Calculated properties

Calculations on non-crystalline (SiO₂)₀.₇₉₈(Al₂O₃)₀.₀₉₃(GeO₂)₀.₁₀₉ with r²SCAN with HSE06's shift (remark: a learned potential made the glass) yield a calculated E_Tauc of 5.95 eV and a n(633 nm) of 1.497.
With r²SCAN with HSE06's shift, we obtain for non-crystalline Ge₂₂Sb₇Te₂₈Se₄₃ (at.%) (remark: a learned potential made the glass; this method failed a lab check: Tauc gap, between like materials) a calculated E_Tauc of 1.03 eV.
Calculations on non-crystalline Hf₀.₅₅Si₀.₄₅O₁.₂₆₃N₀.₄₉₁ with r²SCAN+rVV10 (remark: a learned potential made the glass) yield a mass density (ρ) of 6.604 g/cm³, a Young's modulus E of 137 GPa, an average cation coordination of 5.10, a bond length (mean) of 1.960 Å and an energy of formation from the elements of -2.76 eV atom⁻¹.
Calculations on amorphous Hf42Si34Al24 oxide with r²SCAN (remark: a learned potential made the glass) yield a total dielectric constant (electronic + ionic) of 9.80.
Calculations on non-crystalline (SnO₂)₀.₆(MgO)₀.₂₄(GeO₂)₀.₁₆ with r²SCAN (remark: a learned potential made the glass) yield a total dielectric constant (electronic + ionic) of 12.8.
With r²SCAN+rVV10, we obtain for non-crystalline (Al₂O₃)₀.₇₀₉(TiO₂)₀.₂₉₁ (remark: a learned potential made the glass) a mass density (ρ) of 3.376 g/cm³, a Young's modulus E of 161 GPa, an average cation coordination of 4.83, a bond length (mean) of 1.839 Å and an energy of formation from the elements of -3.24 eV atom⁻¹.
Calculations on non-crystalline (SiO₂)₀.₇₀₁(B₂O₃)₀.₂₂₇(Al₂O₃)₀.₀₇₁ with r²SCAN (remark: a learned potential made the glass) yield a total dielectric constant (electronic + ionic) of 3.82.
Calculations on non-crystalline (HfO₂)₀.₈₄(SiO₂)₀.₁₆ with r²SCAN with HSE06's shift (remark: a learned potential made the glass) yield a calculated E_Tauc of 5.68 eV and a n(633 nm) of 1.976.
With r²SCAN+rVV10, we obtain for non-crystalline (Ta₂O₅)₀.₂₀₅(GeO₂)₀.₃₆₁(TiO₂)₀.₃₁₃(ZrO₂)₀.₁₂ (remark: a learned potential made the glass) a mass density (ρ) of 5.291 g/cm³, a Young's modulus E of 78.5 GPa, an average cation coordination of 5.07, a bond length (mean) of 1.909 Å and an energy of formation from the elements of -2.76 eV atom⁻¹.
With r²SCAN+rVV10, we obtain for non-crystalline Ge₂₅Sb₂₀Se₅₅ (at.%) (remark: a learned potential made the glass) a mass density (ρ) of 4.856 g/cm³, a Young's modulus E of 21.5 GPa, a mean number of nearest neighbours of 2.75, a bond length (mean) of 2.523 Å and an energy of formation from the elements of -0.155 eV atom⁻¹.
With r²SCAN, we obtain for non-crystalline (HfO₂)₀.₅₇₆(SrO)₀.₃₇₇(Y₂O₃)₀.₀₄₇ (remark: a learned potential made the glass) a total dielectric constant (electronic + ionic) of 15.3.
Calculations on non-crystalline C₅₈Si₃₂B₁₀ (mass density 2.629 g cm⁻³) with r²SCAN+rVV10 (remark: a learned potential made the glass) yield a Young's modulus E of 264 GPa, a bond length (mean) of 1.805 Å, an energy of formation from the elements of 0.360 eV atom⁻¹ and a hydrostatic pressure P of -5.7 GPa.
With r²SCAN with HSE06's shift, we obtain for non-crystalline (HfO₂)₀.₆₄₃(Lu₂O₃)₀.₁₉(SiO₂)₀.₁₆₇ (remark: a learned potential made the glass) a calculated E_Tauc of 5.57 eV and a n(633 nm) of 1.981.
Calculations on non-crystalline (In₂O₃)₀.₆₅₃(HfO₂)₀.₂₄₈(SnO₂)₀.₀₉₉ with r²SCAN (remark: a learned potential made the glass) yield a total dielectric constant (electronic + ionic) of 16.8.
With r²SCAN, we obtain for amorphous Ni65Ti35 (remark: a learned potential made the glass) a mass density (ρ) of 7.318 g/cm³, a mean number of nearest neighbours of 12.2, a bond length (mean) of 2.602 Å and an energy of formation from the elements of -0.308 eV atom⁻¹.
With r²SCAN, we obtain for non-crystalline (HfO₂)₀.₇₅(Al₂O₃)₀.₂₅ (remark: a learned potential made the glass) a total dielectric constant (electronic + ionic) of 17.4.